Fe7K2O10 (P1, No. 1) by r2SCAN+U → maximum local magnetic moment 3.69 μB, volume magnetization μ_0M 0.18 T, E(lowest non-FM order) − E(FM) -176 meV per magnetic atom
CoCsF7Fe (P4mm, No. 99) by r2SCAN+U → maximum local magnetic moment 4.02 μB, volume magnetization μ_0M 0.00 T, E(lowest non-FM order) − E(FM) -152.9 meV per magnetic atom